orthorhombic CaAuAl2 [#63], (001) face, 14.0-Å-thick slab; r2SCAN; work function φ: 4.17 eV